crystal, space group, system, functional, remark, Fermi contact hyperfine constant of ⁷⁵As [MHz], ⁷⁵As anisotropic hyperfine constant b (A∥ = a + 2b) [MHz]
cubic GaAs, -, "nitrogen interstitial defect, charge 0, spin 1/2, about C2v symmetry, nucleus: As with 4 Ga at 2.43 to 2.46 Å, 3.67 Å from the atom with the most spin, mean of 4 alike", r2SCAN on HSE06 geometries, the isotropic part lacks core polarization; in a test radical the isotropic part was over 25% off the all-electron value, 41.7, 7.39
4H-SiC, "P6_3mc, #186", "oxygen–arsenic complex (O(C)–As(Si)), 4H polytype, charge +2, spin 1/2, on the hexagonal site of C and the quasi-cubic site of Si, about Cs symmetry, nucleus: As with 3 C at 1.90 Å, part of the defect and with the most spin", DD-PBE0 on HSE06 geometries, the isotropic part lacks core polarization, 957, 193
alpha-quartz SiO2, P3221, "Al on Si's site next to As on Si's site, charge -1, spin 1/2, about C1 symmetry, nucleus: As with 4 O at 1.69 to 1.85 Å, part of the defect and with the most spin", r2SCAN on HSE06 geometries, this charge is never the stable one; the isotropic part lacks core polarization; in a test radical the isotropic part was over 25% off the all-electron value, 3925, 89.4
monoclinic ZrO2, -, "arsenic on the zirconium site, charge -2, spin 1/2, about C1 symmetry, nucleus: As with 2 O at 1.84 to 1.85 Å, part of the defect and with the most spin", DD-PBE0 on HSE06 geometries, this charge is never the stable one; the isotropic part lacks core polarization, -138, 278